First-principles data

Q: What does PBE give for Mo4MnFeB4 (P4/m, tetragonal)?
A: The ΔH_f is -0.47 eV/atom.

Q: What does MACE-MPA-0 (machine-learned potential) give for Hf3Zr5N8 (P3m1)?
A: The ΔH_f is -1.73 eV/atom.